Simulation summary

In₄Al₃PAs₆ (#160) was studied in DFT (LDA), where its mean electron mass equals 0.04 m_e.

Within hybrid DFT (HSE06), AgAl₃P₂Se₂ (#115) (remark: doubtful) is found to have a hole mass (harmonic mean over directions) of 0.538 m_e.

LaMnTiPb₂ (#119) was studied in MS-PBEl (remark: not the ground state; doubtful), where its net moment equals 0.4 μB/atom.

Pb2HgSn3S6 (C2/m) was studied in hybrid DFT (HSE06) (remark: doubtful: it includes the strain energy of another functional's geometry), where its energy of formation equals -0.4 eV/atom.

In2Ga3P5 (Imm2) (-0.8% biaxial strain in the (100) plane) was studied in DFT-PBEsol, where its theoretical band gap equals 1.2 eV. When Ga0.6In0.4P (alloy, F-43m) is measured, the band gap is 1.85 eV (approximate; 30-35 nm film made by In ion implantation of GaP(111) and annealing).

Within DFT-PBEsol, Co₂NiAl₅ (#107) is found to have a density of states within about 0.2 eV of the Fermi level of 0.534 states/eV per atom.

AgInSe₂ (#166) ([11-20] axis strained uniaxially by -1%) was studied in DFT (r2SCAN), where its lattice constant a equals 3.964 Å, its lattice constant c equals 19.96 Å, its density equals 7.027 g/cm³ and its mean transverse strain equals 0.329 %. Experiment gives AgInSe2 (α-NaFeO2 type, R-3m) a = 3.947, c = 19.884 Å (300 K, high-pressure phase, metastable at 1 bar). Experiment gives unstrained AgInSe2 (chalcopyrite, I-42d) a density of 5.8 g/cm³.

Within DFT (r2SCAN), Ag₅Cu₂Au (#25) is found to have a volume of 16 Å³/atom.